Computed values

Within r2SCAN + SOC, C9H15NO3 (P2_1) is found to have a hole-band spin splitting of 0.00 meV and a CB spin splitting of 0.00 meV.
C9H18N4O5 (P21) was studied in r2SCAN + SOC, where its hole-band spin splitting equals 0.00 meV and its CB spin splitting equals 0.00 meV.
Ca6ThTe8 (Fm-3m) was studied in r2SCAN + SOC, where its hole-band spin splitting equals 0.00 meV, its α (VB spin splitting) equals 0.00 eV Å, its conduction-band split-off energy equals 0.081 eV, its CB spin splitting equals 0.00 meV and its spin-splitting parameter α of the conduction band equals 0.00 eV Å.
Within r2SCAN + SOC, Lu2Ti4O11 (C2/c) is found to have a hole-band spin splitting of 0.00 meV, an α (VB spin splitting) of 0.00 eV Å, a CB spin splitting of 0.00 meV and a spin-splitting parameter α of the conduction band of 0.00 eV Å.
Fr2LaInCl6 (Fm-3m) was studied in r2SCAN + SOC, where its hole-band spin splitting equals 0.00 meV, its α (VB spin splitting) equals 0.00 eV Å, its CB spin splitting equals 0.00 meV and its spin-splitting parameter α of the conduction band equals 0.00 eV Å.
Within r2SCAN + SOC, Sr2ZnO2Cl2 (I4/mmm) is found to have a hole-band spin splitting of 0.00 meV, an α (VB spin splitting) of 0.00 eV Å, a CB spin splitting of 0.00 meV and a spin-splitting parameter α of the conduction band of 0.00 eV Å.
CaTa2O6 (Pm-3) was studied in r2SCAN + SOC, where its hole-band spin splitting equals 0.00 meV, its α (VB spin splitting) equals 0.00 eV Å, its CB spin splitting equals 0.00 meV and its spin-splitting parameter α of the conduction band equals 0.00 eV Å.
iodic anhydride (P2_1/c) was studied in r2SCAN + SOC, where its hole-band spin splitting equals 0.00 meV, its α (VB spin splitting) equals 0.00 eV Å, its CB spin splitting equals 0.00 meV and its spin-splitting parameter α of the conduction band equals 0.00 eV Å.
Within r2SCAN + SOC, LaICl2 (P2_1/m) is found to have a hole-band spin splitting of 0.00 meV, an α (VB spin splitting) of 0.00 eV Å, a CB spin splitting of 0.00 meV and a spin-splitting parameter α of the conduction band of 0.00 eV Å.
HgP2 (P6_3/mmc) was studied in r2SCAN + SOC, where its hole-band spin splitting equals 0.00 meV, its α (VB spin splitting) equals 0.00 eV Å, its CB spin splitting equals 0.00 meV and its spin-splitting parameter α of the conduction band equals 0.00 eV Å.
C7H12N2O2 (P-1) was studied in r2SCAN + SOC, where its hole-band spin splitting equals 0.00 meV, its α (VB spin splitting) equals 0.00 eV Å, its CB spin splitting equals 0.00 meV and its spin-splitting parameter α of the conduction band equals 0.00 eV Å.
Within r2SCAN + SOC, C2H10Ce2F10N2 (C2/c) is found to have a hole-band spin splitting of 0.00 meV, an α (VB spin splitting) of 0.00 eV Å, a CB spin splitting of 0.00 meV and a spin-splitting parameter α of the conduction band of 0.00 eV Å.
Na2Mg2RuH8 (Pbam) was studied in r2SCAN + SOC, where its hole-band spin splitting equals 0.00 meV, its α (VB spin splitting) equals 0.00 eV Å, its CB spin splitting equals 0.00 meV and its spin-splitting parameter α of the conduction band equals 0.00 eV Å.
Within r2SCAN + SOC, Na3LiF4 (Cmmm) is found to have a hole-band spin splitting of 0.00 meV, an α (VB spin splitting) of 0.00 eV Å, a CB spin splitting of 0.00 meV and a spin-splitting parameter α of the conduction band of 0.00 eV Å.
Na4CaCl6 (Cmcm) was studied in r2SCAN + SOC, where its hole-band spin splitting equals 0.00 meV, its α (VB spin splitting) equals 0.00 eV Å, its CB spin splitting equals 0.00 meV and its spin-splitting parameter α of the conduction band equals 0.00 eV Å.
C18H10F2N2O (P-1) was studied in r2SCAN + SOC, where its hole-band spin splitting equals 0.00 meV, its α (VB spin splitting) equals 0.00 eV Å, its CB spin splitting equals 0.00 meV and its spin-splitting parameter α of the conduction band equals 0.00 eV Å.
RbSrAsCl6 (P312) was studied in r2SCAN + SOC, where its hole-band spin splitting equals 0.00 meV and its CB spin splitting equals 170 meV.
Rb3SbS3 (P2_13) was studied in r2SCAN + SOC, where its hole-band spin splitting equals 17 meV, its α (VB spin splitting) equals 0.17 eV Å and its CB spin splitting equals 18 meV.
Within r2SCAN + SOC, YCu3S3 (R-3) is found to have a hole-band spin splitting of 0.00 meV, an α (VB spin splitting) of 0.00 eV Å, a CB spin splitting of 0.00 meV and a spin-splitting parameter α of the conduction band of 0.00 eV Å.
Within r2SCAN + SOC, K3La2AcSe6 (C2/m) is found to have a hole-band spin splitting of 0.00 meV, an α (VB spin splitting) of 0.00 eV Å, a CB spin splitting of 0.00 meV and a spin-splitting parameter α of the conduction band of 0.00 eV Å.
Within r2SCAN + SOC, Pd2Te3 (Pmmn) is found to have a hole-band spin splitting of 0.00 meV, an α (VB spin splitting) of 0.00 eV Å, a CB spin splitting of 0.00 meV and a spin-splitting parameter α of the conduction band of 0.00 eV Å.
C10H13BrN2O4 (P2_1) was studied in r2SCAN + SOC, where its hole-band spin splitting equals 9 meV, its α (VB spin splitting) equals 0.14 eV Å and its CB spin splitting equals 0.00 meV.
AgMoSbO6 (P-31c) was studied in r2SCAN + SOC, where its hole-band spin splitting equals 0.00 meV, its α (VB spin splitting) equals 0.00 eV Å, its CB spin splitting equals 0.00 meV and its spin-splitting parameter α of the conduction band equals 0.00 eV Å.
Within r2SCAN + SOC, NaClF4 (I-4m2) is found to have a hole-band spin splitting of 0.00 meV and a CB spin splitting of 0.00 meV.